Computed values

Within r²SCAN, the point defect Bi_Si in Pd7 Si2 Sr3 (#12) (sublattice concentration 1/6) is found to have a DOS near EF (about ±0.4 eV) of 0.373 states/eV per atom. Within PET-OMat-S (machine-learned potential), Au6 Bi5 In1 (#155) is found to have a K0 of 69 GPa. Within N12, the (010) surface of Mg5Rh6Bi (Cmmm) (13.2 Å film) is found to have a DOS near EF (about ±0.2 eV) of 0.463 states/eV per atom. Within r²SCAN, the point defect Bi_Sn in NiAs-type PtSn (#194) (sublattice concentration 1/16) is found to have a DOS near EF (about ±0.4 eV) of 0.370 states/eV per atom.